Calculated properties

amorphous InGaZnO4 of low density (5.24 g/cm³), O atom (bonded to 1 Ga and 3 Zn; to 1 Ga and 2 Zn without the defect; 2.58 Å from the defect) at an O vacancy holding two H (charge 0; as two H on metals; the missing O was bonded to 2 In and 2 Zn; nearest metals In at 1.9 Å, In at 2.2 Å, Zn at 2.3 Å, Zn at 2.3 Å and Ga at 3.4 Å) by HSE06 on r²SCAN geometries (remark: such values missed their lab check; a learned potential made the glass) => ¹⁷O NMR quadrupolar coupling parameter C_Q 3.85 MHz